When the cyclo[CCHCHCHCH]* → cyclo[CCCHCHCH]* + H* step on C54-TiSi2(131) (Si/Ti termination, axes a < b < c) is calculated with harmonic transition-state theory on rev-vdW-DF2 (remark: this method missed its lab check on barriers), the log10 of the forward rate constant in s⁻¹ (200 °C) is 4.8, the log10 of the forward rate constant in s⁻¹ (300 °C) is 6.3, the log10 of the forward rate constant in s⁻¹ (400 °C) is 7.3 and the log10 of the backward rate constant in s⁻¹ (300 °C, per site at unit coverages) is 5.7.
When the elementary step Ir(CH2CHCH2)(CO)3* + O* → Ir(CH2CHCH2)(CO)2* + CO2* on Ir(100) is calculated with harmonic transition-state theory on rev-vdW-DF2 (remark: this method missed its lab check on barriers; only an estimate, as no saddle converged), the log10 of the forward rate constant in s⁻¹ (200 °C, per site at unit coverages) is 0.1, the log10 of the forward rate constant in s⁻¹ (300 °C, per site at unit coverages) is 2.4, the log10 of the forward rate constant in s⁻¹ (400 °C, per site at unit coverages) is 4.0 and the log10 of the backward rate constant in s⁻¹ (300 °C, per site at unit coverages) is 6.6.
We ran harmonic transition-state theory on RPBE//rev-vdW-DF2 on the reaction HCOOH* → COOH* + H* on Mo(321) precovered with 6.3 Br per nm² (1.11 nm² cell) (remark: the reactant is unbound in this method, so this means little) and found that its log10 of the forward rate constant in s⁻¹ (200 °C) is 11.1, its log10 of the forward rate constant in s⁻¹ (300 °C) is 11.4 and its log10 of the forward rate constant in s⁻¹ (400 °C) is 11.6.
When the reaction Rh(C2H4)2(acac)* → Rh(C2H4)2* + acac* on Rh(211) precovered with 11.2 H per nm² (1.78 nm² cell, acac: acetylacetonate) is calculated with harmonic transition-state theory on optB88-vdW//rev-vdW-DF2 (remark: the same calculation in rev-vdW-DF2 missed its lab check on clean surfaces' barriers; may be too fast, as any rise to the separated fragments isn't counted), the log10 of the forward rate constant in s⁻¹ (200 °C) is 9.3, the log10 of the forward rate constant in s⁻¹ (300 °C) is 10.2, the log10 of the forward rate constant in s⁻¹ (400 °C) is 10.8 and the log10 of the reaction probability per collision from the gas (300 °C, if the layer doesn't block it) is 0.0.
When the reaction RuCl2(CO)3* → RuCl(CO)3* + Cl* on Ru(0001) precovered with 9.8 H per nm² (1.02 nm² cell) is calculated with harmonic transition-state theory on optB88-vdW//rev-vdW-DF2 (remark: the same calculation in rev-vdW-DF2 missed its lab check on clean surfaces' barriers; may be too fast, as any rise to the separated fragments isn't counted), the log10 of the forward rate constant in s⁻¹ (200 °C) is 11.6, the log10 of the forward rate constant in s⁻¹ (300 °C) is 11.8, the log10 of the forward rate constant in s⁻¹ (400 °C) is 11.9 and the log10 of the reaction probability per collision from the gas (300 °C, if the layer doesn't block it) is 0.0.
When the Si2H6* → 2 SiH3* reaction on silicon-terminated tetragonal MoSi2(112) precovered with 16.9 fluorine atoms per nm² (slab cell with a surface area of 1.24 nm²) is calculated with harmonic transition-state theory on rev-vdW-DF2 (remark: this method missed its lab check on clean surfaces' barriers; the surface itself rearranges; the layer has a lower arrangement that the search missed; the layer rearranges into a higher form than its reference, and a lower one may exist; may include a further rebuilding of the surface; only an estimate, as no saddle converged), the log10 of the forward rate constant in s⁻¹ (200 °C) is -28.6, the log10 of the forward rate constant in s⁻¹ (300 °C) is -21.4 and the log10 of the forward rate constant in s⁻¹ (400 °C) is -16.3.